tetragonal NaLi₂GaP₂ (P4̄m2)
functional: r2SCAN+rVV10
density: 2.74 g/cm³
energy above competing phases: 26 meV/atom
cohesive energy: 3.09 eV/atom

marcasite RuP₂
functional: DFT-r2SCAN
formation energy: -0.7 eV per atom

InVMoO7 (R3m)
functional: DFT-r2SCAN
density: 2.94 g/cm³
energy above competing phases: 24 meV/atom
cohesive energy: 5.43 eV/atom

tetragonal Fe₂O₃ (P4₂/ncm)
functional: r2SCAN+U
density: 3.31 g/cm³
energy above competing phases: 230 meV/atom
experiment: Fe2O3 (hematite, R-3c): density = 5.26 g/cm³ (specific gravity)

Y2Cu9Al8 (R-3m)
functional: DFT-PBE
shear modulus: 52 GPa
Young's modulus: 135 GPa

hexagonal Cs₂AlH₃ (P6₃mc)
functional: HSE06 with spin-orbit coupling
computed band gap: 2.2 eV

trigonal ScBe₂CN (P3m1)
functional: diffusion Monte Carlo on cohesion (with LDA's fixed nodes)
cohesive energy by diffusion Monte Carlo: 5.56 eV per atom

hexagonal CaEuNH (P6₃mc)
functional: BEEF-vdW
remark: the magnetic order is undecided
net magnetic moment: 1.8 μB per atom